Q: What does DFT-PBEsol give for tetragonal Co5Rh3 (I-4m2, tetragonal)?
A: The electronic DOS in a window of about ±0.4 eV centered on the Fermi energy is 1.484 states/eV per atom, the DOS spin polarization near E_F is -20.03 % and the maximum site-projected spin moment is 1.618 μ_B.

Task: estimate the DFT-PBEsol result for tetragonal Ga2Pd7Sc (I4/mmm, tetragonal).
Answer: electronic DOS in a window of about ±0.4 eV centered on the Fermi energy 0.262 states/eV per atom

Task: estimate the r2SCAN+SOC result for a Bi dopant on an Ir site in RhIr2Te6 (C2/m) (1 in 12).
Answer: electronic DOS in a window of about ±0.4 eV centered on the Fermi energy 0.325 states/eV per atom

Task: estimate the DFT-PBEsol result for the W_Cd defect in cubic cadmium selenide (CdSe) (Fm-3m, cubic) (1 of 16 replaced).
Answer: electronic DOS in a window of about ±0.4 eV centered on the Fermi energy 0.291 states/eV per atom